shorted FeCAP made of (001)-oriented Pca21 Hf0.5Zr0.5O2 and (111)-oriented, nitrogen-terminated TiN electrodes, 8 cation planes thick, ordered alloy, rock-salt TiN strained to fit the film, abrupt single-domain model, polarization counted from cubic fluorite, at the interface that the polarization points toward by r2SCAN+rVV10 (remark: not checked against measurements; an electrode reconstructed; the film reconstructed here) → number of contacts from film O to electrode Ti, normalized by interface area 1.3 per nm², length of the shortest contact between oxygen in the film and titanium in the electrode 2.00 Å, mean separation of film O and electrode Ti atoms in contact across the interface 2.00 Å, number of contacts from film Hf to electrode N, normalized by interface area 6.3 per nm², length of the shortest contact between hafnium in the film and nitrogen in the electrode 2.26 Å, mean separation of film Hf and electrode N atoms in contact across the interface 2.56 Å